Q: What does r2SCAN+rVV10 give for a Si atom (bonded to H, and to O and 2 Ru of the surface) of intact adsorbed SiH2 on Ru(0001) with one hcp-bound O atom per four top-layer Ru atoms (2×2 periodicity) (adsorbed at a surface density of 0.99 × 10¹⁴ per cm²) (remark: a bond of the surface opens)?
A: The bond length Si-H is 1.49 Å, the bond length Si-O (to the surface) is 1.63 Å, the shortest bond length Si-Ru (to the surface) is 2.40 Å, the longest bond length Si-Ru (to the surface) is 2.51 Å and the height above the adsorbate-free surface's top heavy atom is 0.8 Å.

Task: estimate the r2SCAN+rVV10 result for a Si atom (bonded to H and 3 N, and to N of the surface) of intact adsorbed SiH(NMe2)3 on structurally distorted (100)-oriented cubic TaN with a bare surface (adsorbed at a surface density of 0.65 × 10¹⁴ per cm²) (remark: the thin slab distorts; the surface is metastable, as it has a lower form).
Answer: bond length Si-H 1.56 Å, shortest bond length Si-N 1.76 Å, longest bond length Si-N 1.98 Å, bond length Si-N (to the surface) 1.79 Å and height above the adsorbate-free surface's top heavy atom 1.9 Å

Q: What does r2SCAN+rVV10 give for a Si atom (in C3H9OSi; bonded to H, O and C, and to O of the surface) of the adsorbed product of the step O-H* + SiHMe(OEt)2 → O-SiHMe(OEt)* + EtOH on amorphous SiO2 with 4.1 OH per nm² (coverage 0.69 per nm²) (remark: one small patch, and a learned potential made the glass; the surface is metastable, as it has a lower form; the product may have lower forms)?
A: The bond length Si-H is 1.48 Å, the bond length Si-O is 1.66 Å, the bond length Si-C is 1.84 Å, the bond length Si-O (to the surface) is 1.64 Å and the height above the adsorbate-free surface's top heavy atom is 0.8 Å.

Q: What does r2SCAN+rVV10 give for a Si atom (in C2H10N3Si; bonded to H and 2 N, and to N of the surface) of the adsorbed product of the step N-SiH(NMe2)2* + N2H4 → N-SiH(NMe2)(NHNH2)* + HNMe2 (earlier: SiH(NMe2)3 binds at N-H and loses NMe2 as HNMe2) on β-Si3N4(0001) surface with 6.0 NH2 and 6.0 NH groups per nm² (adsorbed at a surface density of 0.67 × 10¹⁴ per cm²) (remark: the product may have lower forms)?
A: The bond length Si-H is 1.50 Å, the bond length Si-N is 1.73 Å, the bond length Si-N (to the surface) is 1.70 Å and the height above the adsorbate-free surface's top heavy atom is 1.6 Å.

Q: What does r2SCAN+rVV10 give for a Si atom (in H2ISi; bonded to 2 H and I, and to As of the surface) of reacted SiH2I2 (split into H2ISi (on As) and I (on In)) on bare In0.5Ga0.5As(110) (coverage 0.69 per nm²) (remark: the alloy is an ordered stand-in; other products may be lower)?
A: The bond length Si-H is 1.48 Å, the bond length Si-I is 2.50 Å, the bond length Si-As (to the surface) is 2.33 Å and the height above the adsorbate-free surface's top heavy atom is 1.3 Å.